DFT results

At the r²SCAN, harmonic level, FeSi-type RuSi shows a lowest optical phonon at Γ (negative if imaginary) by r2SCAN of 166 cm⁻¹, a highest phonon at Γ without the LO shift by r2SCAN of 446 cm⁻¹, a lowest phonon among the waves that double the cell (negative if imaginary) by r2SCAN of 119 cm⁻¹, a most imaginary phonon (negative, or 0 if there is none) by r2SCAN of 0 cm⁻¹, a top of the phonon spectrum by r2SCAN of 480 cm⁻¹ and a mean phonon frequency by r2SCAN of 271 cm⁻¹.